Simulation summary

SnSe(010) [Cmcm]/Na3P(0001) interface by r²SCAN+rVV10 -> interface separation energy 0.561 J m-2, shortest interatomic distance across the interface 2.63 Å, interface dipole potential 1.67 eV